First-principles data

Calculations on a C atom (in a molecule with no bond to the surface; bonded to 3 H and O; one of 3 alike) of intact adsorbed SiPh(OMe)3 on amorphous SiO2 with 4.1 Si-CH3 per nm² (coverage 0.69 per nm²) with r²SCAN ΔSCF on r²SCAN+rVV10 geometries (remark: its lab check passed, but had no case like this; one small patch, and a learned potential made the glass) yield a core-level C 1s binding energy (from the vacuum level of the adsorbate-free surface, calibrated to one measured line) of 291.48 eV.
Calculations on Mg substituting for Ru at the Σ5 (310)[001] symmetric tilt grain boundary in CsCl-type RuAl (3.55 solute atoms per nm²) with LAK + Landauer transport (remark: the same calculation in r2SCAN missed its lab check on pure metals' clean boundaries; may not be converged) yield a specific resistance added to the clean boundary's of -0.25 fΩ m², a specific resistance of 2.32 fΩ m², a mean electron reflection probability of 75.1 % and a Landauer conductance per area of 0.3237 ×10¹⁵ S/m².
With PBEsol ΔSCF on r²SCAN+rVV10 geometries, we obtain for an F atom (bonded to Al of the surface; accepting an H bond from N) of reacted XeF2 (split into Xe (with no bond to the surface), F (with no bond to the surface) and F (on Al)) on NH2-terminated AlN(0001) with NH3 replacing NH2 on one in four of the top Al atoms (adsorbed at an areal density of 1.00/nm²) (remark: its lab check passed, but had no case like this; the slab has an unscreened polarization field; the slab's own field lowers the top's lines by roughly 0.55 eV against the substrate's; other products may be lower) a core-level F 1s binding energy (from the vacuum level of the adsorbate-free surface, calibrated to one measured line) of 688.78 eV.
With r2SCAN, we obtain for an O atom (bonded to 2 In and 1 Ga; 2.89 Å from the defect) at interstitial H (charge +1; as a hydroxyl; nearest metals Zn at 2.3 Å, In at 2.5 Å, In at 2.6 Å, Ga at 2.8 Å and Zn at 3.0 Å) in amorphous InGaZnO4 (a-InGaZnO4) (remark: such values missed their lab check; a learned potential made the glass) a quadrupole coupling C_Q of ¹⁷O of 3.67 MHz and a field-gradient asymmetry η of 0.41.
With transition-state theory on rev-vdW-DF2//r²SCAN+rVV10, we obtain for the reaction Ru(tmm)(CO)3 → Ru(tmm)(CO)2* + CO* (Ru(tmm)(CO)3 = tricarbonyl(trimethylenemethane)ruthenium) at a full inhibitor layer of 1-octanethiol (bound by OctSH → C8H17S* + ½ H2; 6.1 per nm²) on clean (111) facet of Cu (supercell area 1.48 nm², p_gas = 10 Pa) (remark: not checked against measurements; a surface atom is drawn up, over an unknown barrier; an inhibitor lifts off the surface, over an unknown barrier; from a constrained structure, not a true saddle; includes a rearrangement of the surface; the inhibitors move aside, over an unknown barrier; with estimated vibrations) a Arrhenius activation energy of the reaction from the adsorbed state (250 °C) of 5.18 eV, a log10 of the rate constant of the reaction from the adsorbed state in s⁻¹ (250 °C) of -36.9 and a log10 of the reaction probability per collision (250 °C) of -52.8.
With r²SCAN+rVV10, we obtain for the etch step (*Ge)(*GeH)(*Si)Si(OH) + H2O(g) → (*Ge)(*Si)Si(OH)2 + *GeH2 (H2O breaking the Si-Ge dimer bond) on Si0.5Ge0.5(100)-(2×1), with one H on each dimer atom (at the Si that starts bonded to O at 1.66, Si at 2.36, Ge at 2.40 and Ge at 2.46 Å, whose 2.46 Å bond breaks, 1.22 nm² cell) (remark: this method missed its lab check on barriers; one random arrangement of the alloy) an activation barrier (from the adsorbed state) of 1.18 eV, a transition-state energy (relative to the separated reactants) of 0.70 eV and a reverse barrier of 1.77 eV.
Calculations on a hydroxyl's O at interstitial H (charge -1; with two electrons trapped on metals) in amorphous 2:2:1 indium-gallium-zinc oxide with HSE06 ΔSCF on r²SCAN geometries (remark: a learned potential made the glass; without the cell's charged background, about 0.2 eV higher per unit of positive charge; some sites may ionize in a larger cell; some sites aren't minima in HSE06; some sites include a lasting rearrangement of the glass; most sites are probably less stable than at charge +1) yield a core-level O 1s binding-energy shift (relative to its element's mean in the defect-free film, mean over 32 sites) of 0.98 eV, a core-level O 1s binding-energy shift (relative to its element's mean in the defect-free film, lowest of 32 sites) of 0.01 eV, a core-level O 1s binding-energy shift (relative to its element's mean in the defect-free film, highest of 32 sites) of 2.20 eV, a core-level O 1s binding-energy shift (relative to its element's mean in the defect-free film, mean over the 4 sites where it's bonded to 2 In) of 0.44 eV, a core-level O 1s binding-energy shift (relative to its element's mean in the defect-free film, mean over the 4 sites where it's bonded to 2 In and 1 Ga) of 1.30 eV and a core-level O 1s binding-energy shift (relative to its element's mean in the defect-free film, mean over the 5 sites where it's bonded to 2 In and 1 Zn) of 0.99 eV.
Calculations on H elimination from cyclo[CH2CHCHCHCHCH]* to give C6H6* and H* on the (10-15) facet of Ru with harmonic transition-state theory on rev-vdW-DF2 (remark: this method missed its lab check on barriers) yield a log10 of the forward rate constant in s⁻¹ (200 °C) of 10.6, a log10 of the forward rate constant in s⁻¹ (300 °C) of 10.9, a log10 of the forward rate constant in s⁻¹ (400 °C) of 11.2 and a log10 of the backward rate constant in s⁻¹ (300 °C, per site at unit coverages) of 4.6.
With optB88-vdW//rev-vdW-DF2, we obtain for the reaction cyclo[CCHCHCHCH]* → CHCHCHCHC* on Ir(211) (remark: not checked against measurements) a reaction energy (each species adsorbed separately) of -0.29 eV.
With DLPNO-CCSD(T)/CBS//B3LYP-D4 plus ωB97M-V/SMD solvation with no outer waters, we obtain for the reaction [Zr(OH)4(H2O)2] + CH4N2O ⇌ [Zr(CH4N2O)(OH)4(H2O)] + H2O in aqueous solution (ligand, in any protonation state: urea) (remark: not checked against measurements, and ωB97M-V/SMD's mean absolute error on binding constants is 8.1 log units) a log10 of the equilibrium constant at 25 °C of 1.0.
With rev-vdW-DF2, we obtain for the transition state for diffusion of O into the Si-terminated TaSi2(10-12) surface (1.0 O atoms/nm², between its most stable site on the surface and that up to 2.15 Å deep) a height of O above the clean surface's top atoms of -1.77 Å, a distance from O to the nearest Si of 1.68 Å, a distance from O to the nearest Ta of 2.05 Å and a Bader charge of O of -1.57 e.
With r²SCAN + T-matrix and Boltzmann transport, we obtain for Au on Ga's site in wurtzite GaN (P63mc) (charge +1, 3 unpaired electrons, no free-carrier scattering, 1e20 defects/cm³, averaged over directions) (remark: this method missed its lab check on dopants that give free carriers; the defect's scattering is probably a little low; leaves out scattering by the defect's spin or reorientation) a lattice thermal conductivity at 200 K of 115 W/(m K), a lattice thermal conductivity at 400 K of 71.8 W/(m K) and a lattice thermal conductivity at 600 K of 54.3 W/(m K).
With RPBE//r²SCAN+rVV10, we obtain for the removal of one surface atom as PtI(g) on initially bare Pt(111), after adsorbing 7.5 I per nm² (0.80 nm² cell) (remark: not checked against measurements; a rebuilt layer, which a real surface needn't reach; an upper bound) a removal energy (at the easiest site found, with any ligands taken from the surface) of 3.44 eV.
With transition-state theory on r²SCAN+rVV10, we obtain for the reaction N-H* + HfCp(NMe2)3 → N-Hf(C5H5)(NMe2)2* + HNMe2 (HfCp(NMe2)3 = (cyclopentadienyl)tris(dimethylamido)hafnium) at a full inhibitor layer of pivalic acid (bound by tBuCOOH + NH2* → C5H9O2* + NH3; 3.4 per nm²), less one molecule per cell, on a-Si3N4 with 4.3 NH2/nm² and 4.3 NH/nm² (supercell area 1.16 nm², p_gas = 10 Pa) (remark: not checked against measurements; from a constrained structure, not a true saddle; its edge-sharing tetrahedra may be unusually reactive; one patch of a glass that a learned potential made; the slab has a lower form; with estimated vibrations) a Arrhenius activation energy of the reaction from the adsorbed state (250 °C) of 3.77 eV, a log10 of the prefactor of the reaction from the adsorbed state in s⁻¹ (250 °C) of 11.0, a log10 of the rate constant of the reaction from the adsorbed state in s⁻¹ (250 °C) of -25.4 and a log10 of the reaction probability per collision (250 °C) of -37.7.
Calculations on an O atom (bonded to 2 In and 2 Zn at 1.98 to 2.18 Å) in non-crystalline In-Zn oxide of metal composition In:Zn = 5:1 (sample 1, generated by quenching, no defect introduced) with HSE06 on r²SCAN geometries (remark: such values missed their lab check; a learned potential made the glass; the sign means little, as η is near 1) yield a quadrupole coupling C_Q of ¹⁷O of -2.23 MHz.
With r²SCAN-D4//ωB97X-D3(BJ), we obtain for F⁺ fragment ion production via e⁻ + HfF3(NH3) → HfF2(NH3) + F⁺ + 2e⁻ in the gas phase (remark: not checked against measurements; the spin-orbit correction may lower a closed shell slightly too much) a thermochemical threshold energy at 0 K of 24.41 eV.